First-principles data

We ran r2SCAN meta-GGA on WRu4Al3 (I4/mmm) and found that its V/N is 13.7 A^3/atom. We ran DFT-LDA on SnInAg (Ima2) (remark: doubtful: it includes the strain energy of another functional's geometry) and found that its ΔEf is -0.03 eV atom⁻¹. We ran r2SCAN meta-GGA on BaGa2SiN4 (I-42m) and found that its calculated band-gap energy is 0.55 eV. We ran MACE-MPA-0 (machine-learned potential) on PdFe₂Nb₃ (P4/mmm) and found that its frequency of the highest optical mode at Γ in the computed cell is 236.6 1/cm.